Calculated properties

Formula & System & Method & Remark & Result \\
\hline
CH$_{3}$ on CH$_{3}$-precovered (6.6 nm⁻²) Al/Co-terminated CoAl(110) & surface cell area 0.91 nm² & r2SCAN+rVV10//rev-vdW-DF2 & the same calculation in rev-vdW-DF2 missed its lab check on clean surfaces; the slab's lower magnetic state isn't used & E$_{ads}$ (negative if bound) -1.35 eV; adsorption energy difference from the bare surface (positive if weaker) 0.96 eV \\
TiI4 adsorbed on Al-terminated Al3Ti(110) precovered with 6.4 I per nm² & slab cell with a surface area of 1.4 nm² & r2SCAN+rVV10//rev-vdW-DF2 & the same calculation in rev-vdW-DF2 missed its lab check on clean surfaces; the layer has a lower arrangement that the search missed & E$_{ads}$ (negative if bound) -0.65 eV \\